When a complex of an interstitial O atom and an interstitial H atom in diamond cubic Si (space group Fd-3m) (charge 0, spin 1/2, about Cs symmetry, nucleus: Si with 1 H at 1.72 Å and 3 Si at 2.32 Å, with the most spin) is calculated with PBEsol on HSE06 geometries (remark: this charge is never the stable one; probably depends on the cell's size), the Voronoi spin population of the atom is 0.141 electrons. We ran r2SCAN on HSE06 geometries on interstitial H next to interstitial O in 4H-SiC (space group P63mc) (4H polytype, charge 0, spin 1/2, about C1 symmetry, nucleus: Si with 4 C at 1.87 to 1.90 Å, 2.75 Å from the atom with the most spin) (remark: this charge is never the stable one) and found that its Voronoi spin population of the atom is 0.061 electrons. We ran HSE06 on an interstitial Ti atom in baddeleyite-type HfO2 (charge -1, spin 1/2, about C1 symmetry, nucleus: Hf with 7 O at 2.03 to 2.27 Å, 5.09 Å from the atom with the most spin) and found that its Voronoi spin population of the atom is 0.007 electrons and its N_d↑ − N_d↓ in the atom's PAW sphere is 0.006 electrons.